Calculated properties

TASK gives H interstitial close to the Si(110)/SiO2 interface (0.0 Å into the Si from interface 2, bonded to 1 O at charge +1, bonded to 1 Si at charge -1) (remark: one site in one model; its depth differs with its charge; the same calculation in HSE06 missed its lab check) a defect level (+1/-1) above EV of silicon of 0.46 eV.
HSE06 predicts that an O vacancy near the interface in HfO2/SiO2/Si(001) (3.5 Å into the amorphous HfO2 from interface 2, the first interface of SiO2 with HfO2, at a site bonded to 3 Hf) (remark: one site in one model; a metastable level; the glass itself may hold the carrier; a nearby site is lower; a lower state of another sort isn't counted; this method missed its lab check) has a defect level (+1/0) above EV of silicon of 0.90 eV, a (+1/0) charge transition level below the CBM of Si of 0.23 eV, a (+1/0) charge transition level above the VBM of amorphous SiO2 of 4.40 eV, a (+1/0) charge transition level below the CBM of amorphous SiO2 of 3.07 eV, a (+1/0) charge transition level above the VBM of amorphous HfO2 of 4.09 eV and a (+1/0) charge transition level below the CBM of amorphous HfO2 of 1.47 eV.